DFT results

* a-InGaZnO₄ (cooling rate 3 K/ps), O atom (bonded to 1 In, 1 Ga and 2 Zn; 2.93 Å from the defect) at interstitial H (charge +1; as a hydroxyl; nearest metals Zn at 2.4 Å, Zn at 2.5 Å, In at 2.6 Å, In at 2.8 Å and Ga at 3.3 Å): r2SCAN (remark: not checked against measurements; a learned potential made the glass; without the cell's charged background, about 0.2 eV higher per unit of positive charge; with the core hole its sign may differ) initial-state O 1s binding-energy shift (relative to its element's mean in the defect-free film) 0.24 eV, initial-state O 1s binding-energy shift (relative to the same atom without the defect) -0.11 eV